| Compound | Space group | System | Theory | Remark | Result |
|---|---|---|---|---|---|
| ordered Hf₀.₅Zr₀.₅O₂ | P2₁ | gold-for-hafnium substitution, an ordered alloy | DD-RSH-CAM | spin-orbit coupling matters here, and is left out; less sure for a partly filled d or f shell | transition level above valence band (-2/-3) 3.95 eV; transition level below conduction band (-2/-3) 2.77 eV |
| baddeleyite-type HfO₂ | - | oxygen vacancy neighboring an interstitial hydrogen atom, on the O site with 3 Hf neighbours at a mean 2.08 Å, net spin 0 μB at charge +1 and 1 μB at charge 0 | HSE06 | one charge is never the lowest (negative U) | transition level above valence band (+1/0) 5.29 eV; transition level below conduction band (+1/0) 0.43 eV |
| alpha-Al₂O₃ | R3̄c | silicon-for-aluminum substitution, net spin 0 μB at charge +1 and 1 μB at charge 0 | HISS | one charge is never the lowest (negative U); this method missed its lab check | transition level above valence band (+1/0) 8.39 eV; transition level below conduction band (+1/0) 1.05 eV |
| 3C-SiC | F-43m | Mo on Si's site, net spin 1 μB at charge +1 and 2 μB at charge 0 | r2SCAN | this method missed its lab check | transition level above valence band (+1/0) 0.93 eV; transition level below conduction band (+1/0) 0.79 eV |